Simulation summary

* CO2 adsorbed on Si-terminated ZrSi2(021) (axes c < a < b): r2SCAN+rVV10//rev-vdW-DF2 (remark: the same calculation in rev-vdW-DF2 missed its lab check on binding energies) adsorption free energy in the harmonic approximation at 200 °C and 10 Pa 0.40 eV, adsorption free energy in the harmonic approximation at 300 °C and 10 Pa 0.65 eV, adsorption free energy in the harmonic approximation at 400 °C and 10 Pa 0.90 eV
* HCN adsorbed on Si-terminated C54-TiSi2(111): RPBE//rev-vdW-DF2 (remark: the same calculation in rev-vdW-DF2 missed its lab check on binding energies) adsorption free energy in the harmonic approximation at 200 °C and 10 Pa 0.54 eV, adsorption free energy in the harmonic approximation at 300 °C and 10 Pa 0.80 eV, adsorption free energy in the harmonic approximation at 400 °C and 10 Pa 1.06 eV
* CO2 adsorbed on Ru(10-15): rev-vdW-DF2 (remark: this method missed its lab check on binding energies) adsorption free energy in the harmonic approximation at 200 °C and 10 Pa -0.03 eV, adsorption free energy in the harmonic approximation at 300 °C and 10 Pa 0.22 eV, adsorption free energy in the harmonic approximation at 400 °C and 10 Pa 0.46 eV
* CH$_3$CH$_2$CH$_2$CH$_3$ on the (111) surface of nickel: r2SCAN+rVV10//rev-vdW-DF2 (remark: the same calculation in rev-vdW-DF2 missed its lab check on binding energies) adsorption free energy in the harmonic approximation at 200 °C and 10 Pa 0.53 eV, adsorption free energy in the harmonic approximation at 300 °C and 10 Pa 0.75 eV, adsorption free energy in the harmonic approximation at 400 °C and 10 Pa 0.98 eV